DFT results

DFT (PBEsol) run on GeSeTe, sheet, +0.5% biaxial strain in its plane finished: lowest optical phonon at the zone centre (negative if imaginary) = 73.04 cm⁻¹
vdW-DF-cx run on LaTa2Ge2 (No. 139) finished: density of states within about 0.2 eV of the Fermi level = 0.336 states/eV per atom
rev-vdW-DF2 run on hexagonal mercuric oxide, +0.75% biaxial strain parallel to (10-10) finished: energy relative to the unstrained cell = 0.202 meV/atom, mean in-plane stress, positive in tension = 0.450 GPa
DFT (r2SCAN) run on La4CuO7 (No. 12), P = 5 GPa finished: lattice constant a = 13.24 Å, lattice constant b = 4.013 Å, lattice constant c = 9.045 Å, density = 6.936 g/cm³, mean distance to the nearest neighbour = 2.180 Å, shortest distance from La to its first shell of neighbours = 2.260 Å
MACE-MPA-0 (machine-learned potential) run on SrO3 (P-421m) finished: formation energy = -1.45 eV per atom
evGW@r2SCAN run on CoRh3As4S4 (No. 146) finished: theoretical smallest direct gap = 2.146 eV
SevenNet-l3i5 (machine-learned potential) run on Sc7Ni2Te2 (Imm2), +3% uniaxial strain along [100] finished: volume = 21.6 Å³ per atom
DFT (PBEsol) run on shandite-type Ni3In2Se2, +2% biaxial strain parallel to (0001) finished: volume = 17.0 Å³ per atom
MACE-MPA-0 (machine-learned potential) run on Ru7Cu (No. 225) finished: formation energy = 0.26 eV per atom
PET-OMat-S (machine-learned potential) run on Sr3Rh7Cu2 (No. 166), P = 10 GPa finished: volume = 16.9 Å³ per atom
DFT (PBEsol) run on magnesium acetylide (No. 136), +3% biaxial strain parallel to (100) (remark: doubtful) finished: hole mass (harmonic mean over directions) = 1.451 m_e
TM run on Ti2Co3Al (No. 123) finished: density of states within about 0.2 eV of the Fermi level = 0.474 states/eV per atom, spin polarisation near the Fermi level = 76.13 %, largest spin moment on one atom = 1.090 μB
DFT (PBEsol) run on CdZn5S6 (No. 146), +4.5% [11-20] uniaxial strain finished: hole mass (harmonic mean over directions) = 0.414 m_e, energy relative to the unstrained cell = 10.31 meV/atom, uniaxial stress, positive in tension = 3.817 GPa
vdW-DF2 run on V5S4 (No. 87), +1% [001] uniaxial strain finished: density of states within about 0.2 eV of the Fermi level = 0.682 states/eV per atom
DFT (PBEsol) run on CsCrTe2 (R3m), +0.5% biaxial strain in the (0001) plane finished: strain normal to the (0001) plane = -0.319 %
DFT-LDA run on C12H12N2Po2 (P-1) finished: hole mass (harmonic mean over directions) = 0.737 m_e
vdW-DF-C09 run on KNiO6I (P312) (remark: doubtful) finished: hole mass (harmonic mean over directions) = 4.029 m_e
DFT (PBEsol) run on Zr2MnZn (No. 123) finished: density of states within about 0.2 eV of the Fermi level = 0.814 states/eV per atom, mean Fermi velocity = 3.270 10⁵ m/s
DFT (r2SCAN) run on chalcopyrite MgSiP2 (I-42d), +1% uniaxial strain along [100] finished: electron effective mass = 0.35 electron masses
DFT (PBEsol) run on BaTi2TlO6 (Cm) finished: formation energy = -2.53 eV per atom
DFT (r2SCAN) run on LaGeBi2 (No. 123) finished: formation energy = -0.47 eV per atom
DFT (PBEsol) run on MnCoPt2Ni2 (No. 10) finished: transverse speed of sound in a polycrystal = 2.605 km/s, elastic Debye temperature = 374.0 K
DFT (PBEsol) run on CaCo2P2 (No. 139) finished: magnetic moment = 0.21 μB per atom
SevenNet-0 (machine-learned potential) run on La3ZnN (No. 123) finished: lowest optical phonon at the zone centre (negative if imaginary) = 62.58 cm⁻¹